Calculated properties

Compound & Space group & Theory & R at λ = 450 nm [%] & R at λ = 550 nm [%] & R at λ = 633 nm [%] & R at λ = 650 nm [%] \\
\hline
Sr₄Pt₃Ag & No. 25 & DFT-r2SCAN & 45 & 42 & 45 & 46 \\
Ta₂CrMn & No. 225 & DFT-r2SCAN & 59 & 54 & 55 & 54 \\